Calculated properties

According to DFT (r2SCAN), a neutral Ga-on-Se antisite (site 4 of 7) in a sheet of In6Ga2TeSe7 (32-atom cell) has a calculated gap between filled and empty levels of 0.000 eV.
At the MS-B86bl level, a neutral B vacancy (site 2 of 5) in LiB6C (space group Amm2) (64-atom cell) shows a calculated gap between filled and empty levels of 0.135 eV.